Co5Cu3 [Fmm2], -0.5% biaxial strain in the (010) plane by DFT (PBEsol) → net moment 1.00 μB/atom